{"formula": "Sc2CuSe", "sg": "Cmcm", "case": "temperature: 300", "xc": "Boltzmann equation in PET-MAD, on a structure that the potential relaxed and DFT didn't", "remark": "without scattering by electrons; metallic, and in good metals electrons carry most of the heat; the lattice part leaves out scattering by electrons, so may be too high", "κph,b (300 K, MLIP + BTE) [W/(m K)]": 4.06, "lattice thermal conductivity κL in the c direction at 300 K from the phonon BTE with a machine learning interatomic potential [W/(m K)]": 9.37}
{"formula": "CaLa2CoO6", "sg": "P21/c", "case": "temperature: 300", "xc": "Boltzmann equation in PET-OMat, on a structure that the potential relaxed and DFT didn't", "remark": "without scattering by spins", "κph,b (300 K, MLIP + BTE) [W/(m K)]": 2.51, "lattice thermal conductivity κL in the c direction at 300 K from the phonon BTE with a machine learning interatomic potential [W/(m K)]": 2.53}
{"formula": "Y4C2F", "sg": "R-3m", "case": "temperature: 300", "xc": "Boltzmann equation in PET-MAD, on a structure that the potential relaxed and DFT didn't", "remark": "without scattering by electrons; metallic, and in good metals electrons carry most of the heat; the lattice part leaves out scattering by electrons, so may be too high", "κph,b (300 K, MLIP + BTE) [W/(m K)]": 5.35, "lattice thermal conductivity κL in the c direction at 300 K from the phonon BTE with a machine learning interatomic potential [W/(m K)]": 1.70}
{"formula": "HgSnAs2", "sg": "I-42d", "case": "temperature: 300, grain: 20", "xc": "Boltzmann equation in PET-MAD, on a structure that the potential relaxed and DFT didn't", "remark": "without scattering by electrons", "κph,b (300 K, MLIP + BTE) [W/(m K)]": 2.69, "lattice thermal conductivity κL in the c direction at 300 K from the phonon BTE with a machine learning interatomic potential [W/(m K)]": 2.69, "direction-averaged κL for 20 nm grains at 300 K from the phonon BTE with an MLIP [W/(m K)]": 0.83}
{"formula": "Hg3Te2Se", "sg": "Imm2", "case": "temperature: 300", "xc": "Boltzmann equation in PET-MAD, on a structure that the potential relaxed and DFT didn't", "remark": "without scattering by electrons; metallic, and in good metals electrons carry most of the heat; the lattice part leaves out scattering by electrons, so may be too high", "κph,b (300 K, MLIP + BTE) [W/(m K)]": 0.84, "lattice thermal conductivity κL in the c direction at 300 K from the phonon BTE with a machine learning interatomic potential [W/(m K)]": 0.83}
{"formula": "Hg2SnSiAs4", "sg": "I-4", "case": "temperature: 300", "xc": "Boltzmann equation in PET-MAD, on a structure that the potential relaxed and DFT didn't", "remark": "without scattering by electrons", "κph,b (300 K, MLIP + BTE) [W/(m K)]": 2.08, "lattice thermal conductivity κL in the c direction at 300 K from the phonon BTE with a machine learning interatomic potential [W/(m K)]": 2.07}
{"formula": "CrP2O7", "sg": "P21", "case": "temperature: 300", "xc": "Boltzmann equation in PET-OMat, on a structure that the potential relaxed and DFT didn't", "remark": "without scattering by spins", "κph,b (300 K, MLIP + BTE) [W/(m K)]": 2.22, "lattice thermal conductivity κL in the c direction at 300 K from the phonon BTE with a machine learning interatomic potential [W/(m K)]": 2.83}
{"formula": "MnPd5S", "sg": "P4/mmm", "case": "temperature: 300", "xc": "Boltzmann equation in PET-OMat, on a structure that the potential relaxed and DFT didn't", "remark": "without scattering by electrons or spins; metallic, and in good metals electrons carry most of the heat; the lattice part leaves out scattering by electrons, so may be too high", "κph,b (300 K, MLIP + BTE) [W/(m K)]": 3.00, "lattice thermal conductivity κL in the c direction at 300 K from the phonon BTE with a machine learning interatomic potential [W/(m K)]": 1.27}
{"formula": "GdBiTe3", "sg": "R3m", "case": "temperature: 300", "xc": "Boltzmann equation in PET-OMat, on a structure that the potential relaxed and DFT didn't", "remark": "without scattering by spins", "κph,b (300 K, MLIP + BTE) [W/(m K)]": 2.26, "lattice thermal conductivity κL in the c direction at 300 K from the phonon BTE with a machine learning interatomic potential [W/(m K)]": 0.48}
{"formula": "Li5Mn6O12", "sg": "P1", "case": "temperature: 300", "xc": "Boltzmann equation in PET-OMat, on a structure that the potential relaxed and DFT didn't", "remark": "without scattering by spins", "κph,b (300 K, MLIP + BTE) [W/(m K)]": 3.71, "lattice thermal conductivity κL in the c direction at 300 K from the phonon BTE with a machine learning interatomic potential [W/(m K)]": 3.60}
{"formula": "double perovskite Ba2NiMoO6", "case": "temperature: 300", "xc": "Boltzmann equation in PET-OMat, on a structure that the potential relaxed and DFT didn't", "remark": "without scattering by spins", "κph,b (300 K, MLIP + BTE) [W/(m K)]": 5.67, "lattice thermal conductivity κL in the c direction at 300 K from the phonon BTE with a machine learning interatomic potential [W/(m K)]": 5.67}
{"formula": "In2AlBi3", "sg": "I-4m2", "case": "temperature: 300", "xc": "Boltzmann equation in PET-MAD, on a structure that the potential relaxed and DFT didn't", "remark": "without scattering by electrons; metallic, and in good metals electrons carry most of the heat; the lattice part leaves out scattering by electrons, so may be too high", "κph,b (300 K, MLIP + BTE) [W/(m K)]": 10.05, "lattice thermal conductivity κL in the c direction at 300 K from the phonon BTE with a machine learning interatomic potential [W/(m K)]": 8.15}